{"formula": "Ba2PI", "sg": "R-3m", "xc": "r2SCAN+rVV10", "theoretical smallest same-k valence-to-conduction gap with SOC [eV]": 1.42}
{"formula": "NaSr3MoO6", "sg": "C2/c", "xc": "r2SCAN+U", "molybdenum 4d occupation number per atom": 3.5, "normalized first moment of the occupied Mo 4d projected density of states about the VBM [eV]": -4.89, "oxygen 2p occupation number per atom": 5.2, "normalized first moment of the occupied O 2p projected density of states about the VBM [eV]": -3.30}
{"formula": "K2TeSe3", "sg": "P21/c", "xc": "r2SCAN+rVV10", "electron density-of-states effective mass [m0]": 1.8, "effective density of states in the conduction band at room temperature [per cm³]": 6.1e+19, "gap to the next-higher conduction band [eV]": 0.00, "hole effective mass [m0]": 6.7, "hole DOS effective mass [m0]": 4.4, "Nv at room temperature [per cm³]": 2.3e+20}
{"formula": "BaCaO2", "sg": "Pnma", "xc": "r²SCAN", "mean Bader basin volume V_Bader of Ba [Å³]": 24.4, "mean Bader basin volume V_Bader of Ca [Å³]": 12.5, "mean Bader basin volume V_Bader of O [Å³]": 16.8}
{"formula": "Ca2Mg2In2N", "sg": "I41/amd", "xc": "r²SCAN", "interband ε2 at 0.5 eV": 7.4, "interband ε2 at 0.75 eV": 5.5, "interband ε2 at 1 eV": 12, "interband ε2 at 1.25 eV": 17, "interband ε2 at 1.5 eV": 20, "interband ε2 at 2 eV": 28}
{"formula": "NdVGe3", "sg": "P63/mmc", "xc": "r²SCAN", "germanium 4p occupation number per atom": 2.8, "occupied Ge 4p band centre relative to EF [eV]": -3.18}
{"formula": "MgAg2", "sg": "Cmcm", "xc": "r²SCAN", "elastic tensor component C44 [GPa]": 10.2, "elastic tensor component C55 [GPa]": 29.9, "elastic tensor component C66 [GPa]": 28.0}
{"formula": "Y2Ir3Sn5", "sg": "Cmc21", "xc": "r²SCAN", "mean net atomic charge of Y from Bader analysis [e]": 1.70, "mean net atomic charge of Ir from Bader analysis [e]": -1.62, "mean net atomic charge of Sn from Bader analysis [e]": 0.29}
{"formula": "C10H20N4O4S", "sg": "P-1", "xc": "r2SCAN+rVV10", "electron effective mass along [100] [m0]": 6.2}
{"formula": "C11H16Cl2N2OPd", "sg": "C2", "xc": "r2SCAN+rVV10", "theoretical E_gap [eV]": 2.52}
{"formula": "RbAg2Be2F7", "sg": "R32", "xc": "r2SCAN shifted to the HSE06 gap", "ordinary refractive index at 589 nm": 1.52, "index of refraction along c at a wavelength of 589 nm": 1.50}
{"formula": "CsRbSeS", "sg": "P3m1", "xc": "HSE", "theoretical smallest valence-to-conduction band separation at the same k-point [eV]": 2.57, "theoretical band gap with SOC [eV]": 2.11}
{"formula": "CsKH4", "sg": "P1", "xc": "r2SCAN shifted to the HSE06 gap", "long-wavelength index of refraction": 1.61, "clamped-ion dielectric permittivity ε(∞)": 2.59, "589 nm refractive index": 1.66, "double refraction at long wavelengths": 0.059, "birefringence value (Δn) at λ = 589 nm": 0.067, "Abbe number (νd)": 16}
{"formula": "CsLiHfSe3", "sg": "Cmcm", "xc": "r2SCAN+rVV10 shifted to the HSE06 gap", "theoretical excess of the optical onset over the energy gap [eV]": 0.06, "optical absorption edge at 10 μm⁻¹ (direct transitions only) [eV]": 2.69, "linear absorption coefficient (direct transitions, 589 nm) [per μm]": 4.4, "limiting efficiency of a 0.5-micrometre-thick solar cell based on the direct absorption spectrum [%]": 22.8}
{"formula": "C13H17NO2S", "sg": "P-1", "xc": "r2SCAN+rVV10", "electron density-of-states effective mass [m0]": 9.6, "effective density of states in the conduction band at room temperature [per cm³]": 7.5e+20, "gap to the next-higher conduction band [eV]": 0.05, "hole effective mass [m0]": 22, "hole DOS effective mass [m0]": 14, "Nv at room temperature [per cm³]": 1.3e+21}
{"formula": "Ag2MgGeO4", "sg": "I-4", "xc": "HSE", "theoretical E_gap [eV]": 1.98}